When SiGeS2 in C2 is calculated with rev-vdW-DF2, the alloy formation enthalpy from the Imma parent compounds SiS and GeS is 14.61 meV atom⁻¹.